DFT results

MoReS2Te2 [Imm2], +1.6% biaxial strain in the (001) plane by SevenNet-0 (machine-learned potential) → strain-induced change in total energy 1.389 meV atom⁻¹, direction-averaged in-plane stress σ_ip (positive for tension) 0.569 GPa
Ni9Co2As [P4/mmm], under biaxial strain of -2.4% in the (001) plane, other dimensions fixed by DFT-PBEsol → density of states within about 0.4 eV of the Fermi energy 1.235 states/eV per atom, spin polarisation of the electronic states near the Fermi level -56.11 %, max. atomic spin moment m_s 1.636 μB, direction-averaged in-plane stress σ_ip (positive for tension) -13.65 GPa
TlAgSr2 [P2_1/m], cell parameters taken from Sr2AgAl by PET-OMat-S (machine-learned potential) (remark: doubtful: it relaxed to a cell whose proportions differ from the given one's by over 8%) → polycrystalline shear modulus in the Voigt-Reuss-Hill approximation 10.97 GPa, E_VRH 29.49 GPa, polycrystalline Poisson's ratio ν (Hill average) 0.344, longitudinal wave speed c_L in a polycrystal 2.752 km/s, v_t (polycrystal) 1.343 km/s, Debye temperature from elastic constants 139.7 K
Ge2Sb2Se5 [Cm], +0.5% uniaxial strain along [100] by DFT-r2SCAN (remark: doubtful: the cells may differ in a second way, such as a distortion that only some of them made, so their differences needn't come from the stated change) → lattice parameter c 9.060 Å, volumetric mass density 5.454 g/cc, average nearest-neighbor distance 2.611 Å, minimum distance from Sb to its nearest neighbors 2.622 Å, maximum first-shell bond length around antimony 3.127 Å, mean transverse strain ε_trans -0.521 %
Ag3RuHf4 [P4/mmm] by DFT-r2SCAN → volume per atom 19 A^3/atom
Bi2PbSr [P4/mmm] by PET-OMAD-S (machine-learned potential) → volume per atom 31 A^3/atom
Ti5Se3S [Cm] by SCAN → density of states within about 0.2 eV of the Fermi energy 0.709 states/eV per atom
NaLu2NbO6 [R3], R3 order with 25% unlike pairs by DFT-HSE06 → calculated bandgap 5.2 eV
Sr4N2FBr [R-3m] by PET-MAD-S 1.6 (machine-learned potential) → elastic stiffness coefficient c44 23.47 GPa, polycrystalline Poisson's ratio ν (Hill average) 0.253, longitudinal wave speed c_L in a polycrystal 4.439 km/s, v_t (polycrystal) 2.552 km/s, Debye temperature from elastic constants 302.3 K
FeTi2LaN [P4/mmm], under 3 GPa by DFT-PBEsol → net spin moment 0.3 μ_B/atom
Cu5Ag3 [P2/m], (001) in-plane biaxial strain of +1.5% by DFT (LDA) (remark: doubtful: the k-mesh, or the interpolation on it, may be too coarse) → density of states within about 0.2 eV of the Fermi energy 0.302 states/eV per atom
CuOF [C2/m], cell parameters taken from AgOF by BEEF-vdW → net spin moment 0.3 μ_B/atom
A15 IrV3 [Pm-3n] by DFT (LDA) (remark: doubtful: it includes the strain energy of another functional's geometry) → ΔH_f -0.5 eV/atom
ZnNi4Sc [F-43m], (001) in-plane biaxial strain of +1.5% by DFT-r2SCAN → density of states within about 0.2 eV of the Fermi energy 0.598 states/eV per atom, strain-induced change in total energy 4.233 meV atom⁻¹, direction-averaged in-plane stress σ_ip (positive for tension) 3.550 GPa
Pt4Pd [C2/m], under 8 GPa by EAM (force field) → volume per atom 15 A^3/atom
SrAu2Ga2 [P4/nmm], at 2 GPa by DFT-r2SCAN → density of states within about 0.2 eV of the Fermi energy 0.414 states/eV per atom